Computed values

r2SCAN+rVV10 shifted to the HSE06 gap gives CsCaDyCl6 (cesium calcium dysprosium chloride) (space group P312, No. 149) a long-wavelength refractive index of 1.60, a clamped-ion dielectric permittivity ε(∞) of 2.57, an index of refraction at 589 nm of 1.62, a Δn (long-wavelength limit) of 0.004, a birefringence (λ = 589 nm) of 0.004 and a V-number of 45.

r2SCAN+rVV10 predicts that Zn3In2Se6 (space group P3m1) has a V/N of 24.6 Å³/atom.

r2SCAN meta-GGA predicts that Y2Zn3Sn (space group Pmm2) has a ΔH_f of -0.53 eV per atom.

r2SCAN meta-GGA predicts that CaC2 (space group C2/m) has a C–C nearest-neighbor distance of 1.25 Å and a nearest-neighbour Ca–C distance of 2.57 Å.

HSE06 hybrid DFT gives NiMnO2(OH) (space group Cmc21) a calculated electronic band gap of 3.63 eV.

r2SCAN+rVV10 gives Ac3SiSe2 (space group Immm, No. 71) a 6d-projected electron count per Ac site in the occupied bands of 2.0, a 5f-projected electron count per Ac site in the occupied bands of 0.3, an E_F-referenced center of mass of the occupied Ac 5f partial DOS of -3.02 eV, a 3p-projected electron count per Si site in the occupied bands of 3.1, an E_F-referenced center of mass of the occupied Si 3p partial DOS of -1.51 eV and a 4p-projected electron count per Se site in the occupied bands of 4.5.

r2SCAN+U gives Rb3Cu2NiF9 (space group C2) a largest sphere-integrated spin magnetisation of 1.72 μ_B.

HSE06 hybrid DFT gives SrMo6Se4S4 (space group P1) a calculated electronic band gap of 0.00 eV.

r2SCAN meta-GGA gives Sr2PdGa3Ge4 (space group P-4m2) an absorption cross section per unit volume of a small sphere in water from 400 to 700 nm of 15 μm²/μm³ and an absorption cross section per unit volume of a small sphere in water from 700 to 1350 nm of 4.7 μm²/μm³.

r2SCAN meta-GGA predicts that the La-Rh-Au compound La2RhAu3 (space group Pmm2, No. 25) has a nearest-neighbour Rh–Au distance of 2.62 Å, an Au–Au nearest-neighbor distance of 2.72 Å, a nearest-neighbour La–Rh distance of 2.77 Å and a nearest-neighbour La–Au distance of 3.03 Å.

HSE06 hybrid DFT gives Ru2SnP (ruthenium tin phosphide) (space group Pmmn, No. 59) a calculated electronic band gap of 0.00 eV.

r2SCAN meta-GGA gives the La-Pd-Ga compound La2Pd5Ga (space group I4mm, No. 107) an avg. Bader charge (La) of 1.59 e, an avg. Bader charge (Pd) of -0.69 e and an avg. Bader charge (Ga) of 0.27 e.